Simulation summary

monoclinic Gd6IrCl11 (space group #12) was studied in r²SCAN+rVV10, where its Ir-site Vzz equals 107 ×10²¹ V/m², its asymmetry parameter η of the Ir EFG tensor equals 0.07, its magnitude of CQ(Ir) equals 2114 MHz and its highest Ir NQR frequency equals 1058 MHz.
tetragonal Sr2Cu3AuSb4 (space group #115) was studied in r2SCAN, where its Au-site Vzz equals -4.45 ×10²¹ V/m² and its asymmetry parameter η of the Au EFG tensor equals 0.00.
A barium atom occupying a zirconium lattice site (BaZr) in ferroelectric orthorhombic zirconia (Δμ at the growth limit of lowest defect ΔHf) was studied in r²SCAN with HSE06 band edges, where its formation energy E_f of the defect with charge 0 for a Fermi level at the top of the valence band equals 5.00 eV and its formation energy E_f of the defect with charge -2 for a Fermi level at the top of the valence band equals 8.02 eV.
Cu3FeO6 (space group Cmmm) was studied in r2SCAN, where its paramagnetic Curie–Weiss temperature equals -314 K.
Within r²SCAN+rVV10, a gold(111) coating on potassium bromide (001) (rock salt type) is found to have an interlayer distance at the interface of 3.14 Å.
PtSnO4 (space group I41md) (at 300 K) was studied in r2SCAN, where its c-axis phonon thermal conductivity kph equals 28 W m⁻¹ K⁻¹.
Electrons as charge carriers in tetragonal LaYCu2O2Se2 (space group #99) was studied in HSE06 + SOC, where its max. power factor/τ (Seebeck magnitude ≥ 100 μV/K, T = 900 K) equals 37 ×10¹⁰ W/(m K² s).
rhombohedral rubidium metaborate (RbBO2) (space group #167) (calculated at 300 K) was studied in r2SCAN, where its upper cut-off frequency enclosing 50% of the integrated spectral thermal conductivity κ(ω) equals 42 cm-1 and its upper cut-off frequency enclosing 90% of the integrated spectral thermal conductivity κ(ω) equals 110 cm-1.
Within HSE06, rhombohedral NaCa3PtO6 (space group #167) is found to have a max abs(m) in Pt atomic spheres of 0.43 Bohr magnetons and a max abs(m) in O atomic spheres of 0.12 Bohr magnetons.
rhombohedral NaSr3PdO6 (space group #167) was studied in HSE06, where its theoretical bandgap energy equals 0.4 eV.
rhombohedral Ti2V3Cr (space group #166) was studied in r²SCAN + SOC, where its MAE per unit volume equals -0.081 MJ/m³ and its magnetocrystalline anisotropy energy equals -0.011 meV per magnetic atom.
Antisite tungsten on the calcium sublattice (WCa) in monoclinic Sr2CaWO6 was studied in r²SCAN with HSE06 band edges, where its charge-state transition level (0/1+) referenced to the VBM equals 4.27 eV and its charge-state transition level (0/1+) under the CBM equals 0.36 eV.
The 197Au Mössbauer effect in tetragonal Hf4AuZn (space group #123) was studied in r2SCAN, where its ΔEQ(Au) equals -2.42 mm/s, its Au-site Vzz equals -22.8 ×10²¹ V/m² and its asymmetry parameter η of the Au EFG tensor equals 0.00.
Within r²SCAN+U, rhombohedral Li7UO6 (space group #146) is found to have a root mean square atomic displacement (Li, ∥ c, 298 K) of 0.113 Å, a Li RMS displacement ⊥ c at 298 K of 0.109 Å, a root mean square atomic displacement (U, ∥ c, 298 K) of 0.056 Å, a U RMS displacement ⊥ c at 298 K of 0.062 Å, a root mean square atomic displacement (O, ∥ c, 298 K) of 0.086 Å and an O RMS displacement ⊥ c at 298 K of 0.086 Å.
Within HSE06, cubic MgInF6 (space group #225) is found to have a theoretical bandgap energy of 0.2 eV.
Interstitial Ga in chalcopyrite AgGaSe2 (space group I-42d) was studied in r²SCAN with HSE06 band edges (remark: further charges may be stable), where its charge-state transition level (1+/3+) referenced to the VBM equals 0.40 eV and its charge-state transition level (1+/3+) under the CBM equals 1.00 eV.
Within r²SCAN+rVV10, monoclinic LiOH·H2O (space group #12) (calculated at 300 K) is found to have a percentage contribution of four-phonon processes to the scattering of heat-carrying phonons of 12 and a percent of lattice heat conduction due to interband phonon tunneling of 9.
Within r²SCAN+rVV10, I-4 Ni3P(110) on C2/m BiSe2(100) (remark: this method failed a lab check: work of separation) is found to have a work of interfacial separation of 1.56 J/m2.
Within r²SCAN with HSE06 band edges, a lanthanum atom occupying a barium lattice site (LaBa) in monoclinic dibarium trisilicate (Ba2Si3O8) (space group #4) (2a (0.08, 0, 0.11), allowed μi giving the lowest defect ΔHf) (remark: further charges may be stable) is found to have a formation energy E_f of the defect with charge +1 for a Fermi level at the top of the valence band of -3.60 eV.
NbPd6Au (space group P4/mmm) was studied in r2SCAN, where its Au-site Vzz equals 4.09 ×10²¹ V/m² and its asymmetry parameter η of the Au EFG tensor equals 0.00.
triclinic Ba6AgN3 (space group #2) was studied in r²SCAN+rVV10, where its magnetic moment per atom equals 0.0 Bohr magnetons per atom.
Within r²SCAN with HSE06 band edges, antisite oxygen on the nitrogen sublattice (ON) in rhombohedral strontium cyanate (SrC2O2N2) (space group #161) (18b site (0.04, 0.13, 0.38), in equilibrium with the compound's decomposition products) is found to have a formation energy E_f of the defect with charge +1 for a Fermi level at the top of the valence band of -0.97 eV.
Within r²SCAN + SOC, orthorhombic VCo6Al5 (space group #65) is found to have a MAE per unit volume of 0.057 MJ/m³ and a magnetocrystalline anisotropy energy of 0.0082 meV per magnetic atom.
V2AlSb3 (space group P-4m2) was studied in r2SCAN (remark: The state that began with all its spins parallel has lost its moments, and lies 2.7 meV per spin above this order in r2SCAN, which is far less than parallel spins do in the model. So its spins don't follow the model, and none of these values can be relied on), where its paramagnetic Curie–Weiss temperature equals -238 K.